Simulation summary

With DFT-r2SCAN, we obtain for YAgAuSi2 [I-4m2] a volume of 18 Å³/atom.